r²SCAN+rVV10 run on (100) HfF4 with one additional HfF4 unit, reaction HfCl4* → HfCl4(g) at the added Hf atom (originally bonded to 6 F), 1.52 nm² slab cell (remark: not checked against measurements; a state may be metastable) finished: etch product desorption energy = 1.63 eV
ωB97M-V//r²SCAN+rVV10 run on (100) HfF4, reaction Hf(Me2amd)* + 3 F* → Hf vacancy + HfF3(Me2amd)(g) (Me2amd = N,N'-dimethylacetamidinate) at a top Hf atom (originally bonded to 6 F), 1.52 nm² slab cell (remark: not checked against measurements) finished: etch product desorption energy = 4.40 eV
rev-vdW-DF2//r²SCAN+rVV10 run on 5-fold site on the GaF3(01-12) surface, reaction GaI2* + F* → Ga vacancy + GaFI2(g) at a top Ga atom (originally bonded to 5 F), 2.01 nm² slab cell (remark: not checked against measurements; a state may be metastable) finished: etch product desorption energy = 2.87 eV
RPBE//r²SCAN+rVV10 run on (01-12) InF3, reaction InBr* + 2 F* → In vacancy + InF2Br(g) at a top In atom (originally bonded to 6 F), 1.17 nm² slab cell (remark: not checked against measurements) finished: etch product desorption energy = 2.88 eV
ωB97M-V//r²SCAN+rVV10 run on pristine anatase TiO2(101), reaction Ti(OCH3)4* + 4 H* (on O) → Ti vacancy holding 4 H + Ti(OCH3)4(g) at a top Ti atom (originally bonded to 5 O), 1.55 nm² slab cell (remark: not checked against measurements; a state may be metastable) finished: etch product desorption energy = 2.81 eV
r²SCAN+rVV10 run on sixfold-coordinated site on ScF3(100), reaction Sc(CH3)3* → Sc vacancy + Sc(CH3)3(g) at a top Sc atom (originally bonded to 6 F), 1.62 nm² slab cell (remark: not checked against measurements; includes a rearrangement of the surface; the vacancy's form may be peculiar to r2SCAN+rVV10) finished: etch product desorption energy = 4.01 eV
ωB97M-V//r²SCAN+rVV10 run on (-111) face of β-ZrF4, reaction Zr(acac)* + 3 F* → Zr vacancy + ZrF3(acac)(g) at a top Zr atom (originally bonded to 6 F), 1.80 nm² slab cell (remark: not checked against measurements) finished: etch product desorption energy = 2.92 eV
HSE06-D3(BJ)//r²SCAN+rVV10 run on unmodified α-Al2O3(0001) surface, reaction Al(CH3COO)3* + 3 H* (on O) → Al vacancy holding 3 H + Al(CH3COO)3(g) at a top Al atom (originally bonded to 3 O), 1.37 nm² slab cell (remark: not checked against measurements; a state may be metastable) finished: etch product desorption energy = 6.28 eV
ωB97M-V//r²SCAN+rVV10 run on chlorinated m-HfO2(-111) with 9.2 Cl/nm², reaction Hf(C2H5)2* + 2 Cl* → Hf vacancy + HfCl2(C2H5)2(g) at a top Hf atom (originally bonded to 4 O and 3 Cl), 1.31 nm² slab cell (remark: not checked against measurements; includes the strain of a crowded layer; may include a rearrangement of the surface) finished: etch product desorption energy = 2.01 eV
r²SCAN+rVV10 run on (001) SnF4, reaction SnCl3* + F* → Sn vacancy + SnFCl3(g) at a top Sn atom (originally bonded to 6 F), 1.65 nm² slab cell (remark: not checked against measurements; a state may be metastable) finished: etch product desorption energy = 2.77 eV
RPBE//r²SCAN+rVV10 run on surface-fluorinated monoclinic HfO2(-111) (F coverage: 18.3 atoms/nm²), reaction Hf(NMe2)3* + F* → Hf vacancy + HfF(NMe2)3(g) at a top Hf atom (originally bonded to already come out onto the surface, 6.3 Å from its site, and has 6 F), reconstructed surface, 1.31 nm² cell (remark: not checked against measurements; the surface has many rebuilt forms, and lower ones may exist; the surface is metastable, as it has a lower form) finished: etch product desorption energy = 0.67 eV
rev-vdW-DF2//r²SCAN+rVV10 run on (10-14) CoCl2, reaction Co(acac)2* → Co vacancy + Co(acac)2(g) at a top Co atom (originally bonded to 5 Cl), 1.49 nm² slab cell (remark: not checked against measurements; another spin state is close in energy; its electronic state is in doubt) finished: etch product desorption energy = 1.30 eV
RPBE//r²SCAN+rVV10 run on (110) ZnF2, reaction Zn(CO)* + 2 F* → Zn vacancy + ZnF2(CO)(g) at a top Zn atom (originally bonded to 5 F), 1.65 nm² slab cell (remark: not checked against measurements) finished: etch product desorption energy = 1.90 eV
rev-vdW-DF2//r²SCAN+rVV10 run on AgCl(100), reaction Ag* + Cl* → Ag vacancy + AgCl(g) at a top Ag atom (originally bonded to 4 Cl), 1.81 nm² cell (remark: not checked against measurements; the whole slab distorted, so it may not be the real surface) finished: etch product desorption energy = 2.40 eV
rev-vdW-DF2//r²SCAN+rVV10 run on fluorinated In2O3(111) surface of the bixbyite phase at a F coverage of 3.4 nm⁻², reaction InCl2* + F* → In vacancy + InFCl2(g) at a top In atom (originally bonded to 3 O and 3 F), 1.78 nm² slab cell (remark: not checked against measurements; a state may be metastable) finished: etch product desorption energy = 5.00 eV
HSE06-D3(BJ)//r²SCAN+rVV10 run on FeCl2(10-14), reaction Fe(PMe3)2* + 2 Cl* → Fe vacancy + FeCl2(PMe3)2(g) at a top Fe atom (originally bonded to 5 Cl), 1.50 nm² cell (remark: not checked against measurements; includes a rearrangement of the surface; the vacancy's form may be peculiar to r2SCAN+rVV10) finished: etch product desorption energy = 3.13 eV